rock-salt NbC in Fm-3m, neutral C vacancy, 54-atom cell, C-rich by DFT-PBE (remark: doubtful) => defect formation energy 0.01 eV
orthorhombic Nb2WCN2 in Amm2, No. 38, neutral W-site vacancy, supercell size: 30 atoms, reference: pure elements by MACE-MPA-0 (machine-learned potential) => defect formation energy 0.28 eV
Al2NP in R-3m, neutral Al vacancy, 28-atom cell, from the pure elements by DFT-PBE (remark: doubtful: it includes the strain energy of another functional's geometry) => defect formation energy -1.46 eV
FeB-type TiSi, neutral Ti-site vacancy, in the silicon-rich limit, using a cell of 32 atoms by DFT-PBEsol (remark: doubtful: it includes the strain energy of another functional's geometry) => defect formation energy 1.90 eV
stishovite (SiO2) in P42/mnm, neutral Si vacancy, 48-atom cell, Si-rich by MACE-MPA-0+D3(BJ) (machine-learned potential) => defect formation energy 14.27 eV
monoclinic ZrTi3Mo4Si8 in C2, No. 5, neutral interstitial C, supercell size: 32 atoms, reference: pure elements by PET-MAD-S 1.6 (machine-learned potential) => defect formation energy 0.53 eV
LiAgTa2O6 in R3, neutral Ag vacancy, 40-atom cell, from the pure elements by DFT-PBE => defect formation energy 0.34 eV
monoclinic HfW2Ti5C8 in C2/m, No. 12, neutral W-site vacancy, supercell size: 32 atoms, reference: pure elements by DFT-PBE => defect formation energy 4.15 eV
Hf2TaC3 in Immm, neutral C vacancy (site 1 of 2), 30-atom cell, from the pure elements by PET-MAD-S 1.6 (machine-learned potential) => defect formation energy 1.50 eV
orthorhombic Ni2Si, neutral antisite Ni on the Si sublattice, in the silicon-rich limit, using a cell of 24 atoms by DFT-PBEsol => defect formation energy 2.84 eV
monoclinic Zr2SSe3 in Cm, No. 8, neutral antisite Se on the S sublattice, supercell size: 36 atoms, reference: pure elements by rev-vdW-DF2 => defect formation energy 0.52 eV
1T-TiSe2 in P-3m1, neutral Li interstitial, 27-atom cell, Ti-rich by vdW-DF (remark: doubtful: it includes the strain energy of another functional's geometry) => defect formation energy -1.14 eV
Y4InAlN6 in P3m1, neutral Y vacancy (site 1 of 4), 36-atom cell, from the pure elements by DFT-PBEsol => defect formation energy 9.06 eV
zinc-blende AlP in F-43m, neutral Al-on-P antisite, 32-atom cell, P-rich by DFT-PBE => defect formation energy 5.71 eV
rhombohedral Ga7Te10 in R32, No. 155, neutral Te-site vacancy (site 2 of 5), in the tellurium-rich limit, using a cell of 34 atoms by MACE-MPA-0 (machine-learned potential) => defect formation energy 1.24 eV
C15 SrIr2, neutral Ir-site vacancy, in the strontium-rich limit, using a cell of 24 atoms by DFT (r2SCAN) => defect formation energy 0.62 eV
alpha-NaAlO2, neutral antisite Na on the Al sublattice, +1.2% biaxial strain in the (0001) plane of the ordered structure, 28-atom supercell, referenced to the pure elements by DFT-PBE => defect formation energy 8.06 eV
WMoO6 in P4mm, neutral Mo-on-W antisite, 32-atom cell, from the pure elements by DFT (r2SCAN) (remark: doubtful) => defect formation energy 0.86 eV
rhombohedral InAl3O6 in R3, No. 146, neutral Al-site vacancy (site 3 of 3), supercell size: 40 atoms, reference: pure elements by PBE+D4 (remark: doubtful: it includes the strain energy of another functional's geometry) => defect formation energy 11.85 eV
trigonal RuCu2Al6 in P-3m1, No. 164, neutral Ru-site vacancy, supercell size: 36 atoms, reference: pure elements by DFT-PBE => defect formation energy 1.38 eV
trigonal Hg2ZnS2Se in P3m1, No. 156, neutral antisite Hg on the Zn sublattice, supercell size: 24 atoms, reference: pure elements by PET-OMat-S+D3(BJ) (machine-learned potential) => defect formation energy 0.97 eV
trigonal HfSnS3Se in P3m1, No. 156, neutral S-site vacancy (site 1 of 3), supercell size: 24 atoms, reference: pure elements by MACE-MPA-0+D3(BJ) (machine-learned potential) => defect formation energy 1.87 eV
tetragonal Ag2AlGaTe4 in I-4, No. 82, neutral Al-site vacancy, supercell size: 32 atoms, reference: pure elements by WC (remark: doubtful: it includes the strain energy of another functional's geometry) => defect formation energy 2.74 eV
trigonal Mo2SSe3 in P3m1, No. 156, neutral Mo-site vacancy (next to 3 S and 3 Se), supercell size: 24 atoms, reference: pure elements by rev-vdW-DF2 (remark: doubtful: it includes the strain energy of another functional's geometry) => defect formation energy 5.59 eV